| compound | case | functional | remark | maximum energy along the proposed reaction path, relative to the gas-phase reactant [eV] |
|---|---|---|---|---|
| reaction Rh(acac)(cod)* → Rh(cod)* + acac* on Rh(211) precovered with 5.6 Al per nm² | 1.78 nm² cell, acac: acetylacetonate, cod: 1,5-cyclooctadiene | r²SCAN+rVV10//rev-vdW-DF2 | the same calculation in rev-vdW-DF2 missed its lab check on clean surfaces' barriers; no saddle was found on the path; the slab's lower magnetic state isn't used; the top lies below the separated reactants or products | -3.77 |
| reaction Al(CH3CH(CH2)CH3)3* → Al(CH3CH(CH2)CH3)2* + CH3CH(CH2)CH3* on Al-terminated θ-CuAl2(001) precovered with 1.6 hfac per nm² | 1.83 nm² cell, hfac: hexafluoroacetylacetonate | r²SCAN+rVV10//rev-vdW-DF2 | the same calculation in rev-vdW-DF2 missed its lab check on clean surfaces' barriers; the barrier may be far too high, as the top wasn't joined to the reactant; no saddle, as the path falls straight to the products | -0.94 |
| Si₂H₆(ads) → SiH₃SiH₂(ads) + H(ads) on Si-terminated CoSi₂(111), PF₃-precovered at 1.8 nm⁻² | lateral cell area: 1.12 nm² | RPBE//rev-vdW-DF2 | the barrier may be far too high, as the top wasn't joined to the reactant; any barrier to entering the layer is left out; no saddle, as the path falls straight to the products | 0.71 |
| the reaction HCOOH* → CHOH* + O* on Mo(110) precovered with 7.1 CO per nm² | 1.12 nm² cell | rev-vdW-DF2 | this method missed its lab check on clean surfaces' barriers; the barrier may be far too high, as the top wasn't joined to the reactant; any barrier to entering the layer is left out; no saddle, as the path falls straight to the products | -1.11 |
| reaction Si2H6* → 2 SiH3* on Ni/Si-terminated NiSi(111) precovered with 1.9 Me-amd per nm² | 1.54 nm² cell, Me-amd: N,N'-dimethylacetamidinate | rev-vdW-DF2 | this method missed its lab check on clean surfaces' barriers; the search may have missed a lower arrangement of the layer; the barrier may be far too high, as the top wasn't joined to the reactant; getting through the layer probably has a higher barrier; no saddle, as the path falls straight to the products | -0.04 |
| O₃* → O₂* + O* on Ru(0001) at a MeCp precoverage of 1.9 nm⁻² | lateral cell area: 1.59 nm² | r²SCAN+rVV10//rev-vdW-DF2 | the same calculation in rev-vdW-DF2 missed its lab check on clean surfaces' barriers; no saddle, as the path falls straight to the products; a reactant or product has no intact minimum | -4.20 |